Calculated properties

Within LAK ΔSCF on r2SCAN geometries, a Zn atom (neighbours O at 2.00, 2.02 and 2.08 Å; H at 1.67 Å; nearest metal Zn at 2.58 Å; 1.67 Å from the defect) at an O vacancy holding one H (charge -1; as H on metal; the missing O was bonded to 4 Zn; nearest metals Zn at 1.7 Å, Zn at 1.8 Å, Zn at 1.9 Å, Zn at 2.1 Å and Zn at 3.2 Å) in amorphous In-Zn mixed oxide with a molar In-to-Zn ratio of 1:5 (remark: not checked against measurements; a learned potential made the glass; it may ionize in a larger cell; metals trap two of the electrons, and in HSE06 such forms are almost never as stable as charge +1; without the cell's charged background, about 0.2 eV higher per unit of positive charge) is found to have a core-level Zn 2p binding-energy shift (relative to its element's mean in the defect-free film) of -0.14 eV.
A Zn atom (neighbours O at 1.93, 1.95 and 1.99 Å; H at 1.65 Å; nearest metal Zn at 2.73 Å; 1.65 Å from the defect) at an O vacancy holding one H (charge -1; as H on metal; the missing O was bonded to 2 In and 2 Zn; nearest metals In at 2.0 Å, Zn at 2.0 Å, In at 2.1 Å, Zn at 2.3 Å and Ga at 3.4 Å) in a-In–Ga–Zn–O with cation ratio In:Ga:Zn = 2:1:2 was studied in r2SCAN ΔSCF (remark: not checked against measurements; a learned potential made the glass; it may ionize in a larger cell; metals trap two of the electrons, and in HSE06 such forms are almost never as stable as charge +1; without the cell's charged background, about 0.2 eV higher per unit of positive charge), where its core-level Zn 2p binding-energy shift (relative to its element's mean in the defect-free film) equals 0.13 eV.
A Zn atom (neighbours O at 1.92, 1.94 and 2.27 Å; H at 1.58 Å; nearest metal Zn at 2.73 Å; 1.58 Å from the defect) at interstitial H (charge -1; as H on metal; nearest metals Zn at 1.6 Å, Zn at 2.0 Å, Zn at 2.7 Å, Zn at 2.9 Å and Zn at 3.0 Å) in amorphous Ga-Zn mixed oxide with a molar Ga-to-Zn ratio of 1:2 was studied in HSE06 ΔSCF on r2SCAN geometries (remark: not checked against measurements; a learned potential made the glass; usually not the lowest form at this charge; includes a lasting rearrangement of the glass; without the cell's charged background, about 0.2 eV higher per unit of positive charge), where its core-level Zn 2p binding-energy shift (relative to its element's mean in the defect-free film) equals 0.41 eV.
Within r2SCAN ΔSCF, a Zn atom (neighbours O at 1.92, 1.93 and 1.95 Å; H at 1.68 Å; nearest metal In at 2.99 Å; 1.68 Å from the defect) at an O vacancy holding two H (charge 0; as two H on metals; the missing O was bonded to 2 In and 1 Zn; nearest metals Zn at 1.8 Å, In at 1.9 Å, In at 2.4 Å, In at 3.1 Å and Zn at 3.6 Å) in amorphous In-Zn oxide (In:Zn = 1:2) (remark: not checked against measurements; a learned potential made the glass) is found to have a core-level Zn 2p binding-energy shift (relative to its element's mean in the defect-free film) of 0.36 eV.
Within HSE06 ΔSCF on r2SCAN geometries, a Zn atom (neighbours O at 1.92, 2.06 and 2.19 Å; H at 1.65 Å; nearest metal Ga at 2.68 Å; 1.65 Å from the defect) at an O vacancy with one H 2.8 Å away (charge -1; as H on metal; the missing O was bonded to 2 Ga and 1 Zn; the metals nearest to the vacant site are Ga at 1.5 Å, Zn at 1.9 Å, Ga at 2.1 Å, Zn at 3.3 Å and Ga at 3.4 Å) in amorphous Ga-Zn mixed oxide with a molar Ga-to-Zn ratio of 1:1 (remark: not checked against measurements; a learned potential made the glass; metals trap two of the electrons; without the cell's charged background, about 0.2 eV higher per unit of positive charge) is found to have a core-level Zn 2p binding-energy shift (relative to its element's mean in the defect-free film) of 0.35 eV.
Within r2SCAN ΔSCF, a Zn atom (neighbours O at 1.91, 1.97, 2.02 and 2.13 Å; nearest metal In at 3.09 Å; 1.99 Å from the defect) at an O vacancy (charge +2; the missing O was bonded to 2 Ga and 1 Zn; nearest metals Zn at 2.0 Å, Ga at 2.4 Å, Ga at 3.0 Å, Zn at 3.5 Å and In at 3.6 Å) in amorphous In-Ga-Zn oxide (In:Ga:Zn = 1:4:1) (remark: not checked against measurements; a learned potential made the glass; without the cell's charged background, about 0.2 eV higher per unit of positive charge) is found to have a core-level Zn 2p binding-energy shift (relative to its element's mean in the defect-free film) of 0.49 eV.
A Zn atom (with a share of the trapped electrons; neighbours O at 1.96 and 1.97 Å; nearest metal Zn at 2.42 Å; 1.66 Å from the defect) at an O vacancy with one H 4.2 Å away (charge -1; as H on metal; the missing O was bonded to 4 Zn; the metals nearest to the vacant site are Zn at 1.5 Å, Zn at 1.7 Å, In at 2.1 Å, Zn at 2.7 Å and Zn at 3.3 Å) in a-In–Ga–Zn–O with cation ratio In:Ga:Zn = 1:1:4 was studied in HSE06 ΔSCF on r2SCAN geometries (remark: not checked against measurements; a learned potential made the glass; it may ionize in a larger cell; metals trap two of the electrons, and in HSE06 such forms are almost never as stable as charge +1; without the cell's charged background, about 0.2 eV higher per unit of positive charge), where its core-level Zn 2p binding-energy shift (relative to its element's mean in the defect-free film) equals -0.24 eV.
Within HSE06 ΔSCF on r2SCAN geometries, a Zn atom (neighbours O at 1.87, 2.00 and 2.31 Å; H at 1.54 Å; nearest metal Ga at 2.82 Å; 1.54 Å from the defect) at interstitial H (charge -1; as H on metal; nearest metals Zn at 1.5 Å, Zn at 2.0 Å, Zn at 2.7 Å, Zn at 2.8 Å and Zn at 3.0 Å) in amorphous Ga-Zn mixed oxide with a molar Ga-to-Zn ratio of 1:5 (remark: not checked against measurements; a learned potential made the glass; usually not the lowest form at this charge; without the cell's charged background, about 0.2 eV higher per unit of positive charge) is found to have a core-level Zn 2p binding-energy shift (relative to its element's mean in the defect-free film) of 0.17 eV.